{"compound": "amorphous SiO2 with 4.1 OH per nm²", "system": "reaction C2F3O2* + H* → CF3COOH at a full inhibitor layer of CF3COOH (bound by CF3COOH + OH* → C2O2F3* + H2O; 3.4 per nm²), 1.45 nm² cell", "method": "ωB97M-V//r²SCAN+rVV10", "remark": "r2SCAN+rVV10 missed its lab check on layers' densities and losses; a lower path may exist; one patch of a glass that a learned potential made; the products lie above the transition state; the slab has a lower form", "energy barrier [eV]": 0.74}
{"compound": "Si(100)-(2×1):Cl with one Cl on each dimer atom", "system": "etch step Cl(g) → Cl (on the site's own Si), with the surface's Ge-Si (the named bond) parted (the first reaction of Cl• near the Si-Ge back bond of (*Ge)(*Si)SiCl2; once the site has reacted with 1 Cl2; Ge in place of one of the site's Si neighbours), A = 1.18 nm² per surface cell", "method": "HSE06-D3(BJ)//r²SCAN+rVV10", "remark": "this method missed its lab check on barriers; another bond may react more easily; includes the strain of a crowded layer; semilocal DFT tends to lower or remove radicals' barriers; the path was followed in a higher electronic state; the saddle may be that of another motion", "intrinsic barrier from the adsorbed state [eV]": 0.13, "reverse activation barrier, Ea,rev [eV]": 2.38}